First-principles data

Q: What does PBE give for ferroelectric lithium tantalate (+1.5% uniaxial strain along [11-20])?
A: The lowest zone-centre optic mode frequency (negative when imaginary) is 130.9 cm⁻¹.

Task: estimate the PBE result for orthorhombic HfS8Ti2Zr in Cmm2, orthorhombic.
Answer: lowest zone-centre optic mode frequency (negative when imaginary) 45.68 cm⁻¹

Task: estimate the PET-OMAD-S+D3(BJ) (machine-learned potential) result for monoclinic indium monoselenide (+2.25% biaxial strain in the (010) plane, other dimensions held).
Answer: lowest zone-centre optic mode frequency (negative when imaginary) 43.86 cm⁻¹

Task: estimate the MACE-MPA-0 (machine-learned potential) result for hexagonal Br2N2NbSc in P-6m2, hexagonal.
Answer: lowest zone-centre optic mode frequency (negative when imaginary) 30.65 cm⁻¹